Computed values

Formula & Space group & Theory & Remark & Magnetic moment [μB/atom] & lab value \\
\hline
MoNiAsO & No. 59 & r²SCAN & - & 0.00 & - \\
spinel LiTi2O4 & Fd-3m & HSE06+D3 & - & 0.00 & - \\
Na2PaGeTe4 & No. 10 & r²SCAN+rVV10 & - & 0.00 & - \\
Hg2ReBr8 & C2/m & r²SCAN+rVV10 & - & 0.00 & - \\
BaRh(SO4)2 & No. 2 & r²SCAN & - & 0.00 & - \\
BaPtIO6 & P312 & r²SCAN & - & 0.00 & - \\
CrNi3Rh2 & C2/m & r²SCAN & - & 0.50 & - \\
Sr8PdZn2 & No. 12 & r²SCAN+rVV10 & - & 0.00 & - \\
CoFeCr4S8 & No. 216 & r²SCAN & - & 0.36 & - \\
Ba2Sr3Mg2 & No. 65 & r²SCAN & - & 0.00 & - \\
Ca3Ni6Ge2 & Im-3m & r²SCAN & - & 0.00 & - \\
CrNi3Pd4 & No. 12 & r²SCAN & - & 0.41 & - \\
BaSr2Mg & No. 99 & r²SCAN & - & 0.04 & - \\
Ca3Cu6Si2 & No. 229 & r²SCAN & - & 0.00 & - \\
SrLa2C & No. 164 & r²SCAN & - & 0.00 & - \\
Nb2Mn3Ir & C2 & r²SCAN & - & 0.00 & - \\
hcp Tb & P63/mmc & r²SCAN+rVV10 & in its own antiferromagnetic order; 4f moments left out & 0.00 & saturation moment per atom = 9.25 μB \\
Cu2GaRuO4 & P-3m1 & r²SCAN & - & 0.12 & - \\
Cs12PaO7 & No. 148 & r²SCAN+rVV10 & - & 0.00 & - \\
TiPd3Zn & C2/m & r²SCAN & - & 0.00 & - \\
GaMo4Se8 & No. 216 & r²SCAN & - & 0.08 & - \\
HgCrF6 & No. 2 & r²SCAN+U & - & 0.25 & - \\
ZrTiNb & No. 6 & r²SCAN & - & 0.00 & - \\
Cu2VS4 & No. 111 & r²SCAN+rVV10 & - & 0.00 & - \\
LaO & No. 70 & r²SCAN+rVV10 & - & 0.00 & - \\
La6ReI10 & No. 2 & r²SCAN+rVV10 & - & 0.00 & - \\
Na2Sc2UTe6 & No. 12 & r²SCAN+rVV10 & - & 0.00 & - \\
La6SiP4 & No. 63 & r²SCAN+rVV10 & - & 0.00 & - \\
RbFeIO6 & No. 149 & r²SCAN & - & 0.22 & - \\
LaIr3 & R-3m & PBE0 & - & 0.00 & - \\
Ca4PuTe5 & No. 139 & r²SCAN+rVV10 & - & 0.60 & - \\
Y5InSi2 & No. 140 & r²SCAN & - & 0.00 & - \\